Simulation summary

Na2RuH6 (Cmcm) by DFT (r2SCAN) → electron effective mass m* 0.67 m_e
NiGaAl4 (I41/amd) by DFT (r2SCAN) → aluminum 3p occupation number per atom 2.0, DOS-weighted average of E − EF over occupied Al 3p states -3.88 eV